r2SCAN meta-GGA predicts that C_i at the 52.2° Σ75 (3 -4 0)/(2 -11 10) asymmetric GB in NiAl (CsCl type) (MLFF-screened site, rank 35 out of 108 counting from the most stable, areal solute concentration 0.81 atoms/nm²) (remark: may depend on the cell's size) has a d_min(C-Ni) of 1.89 angstrom and a V_Voronoi(C solute) of 7.7 Å³.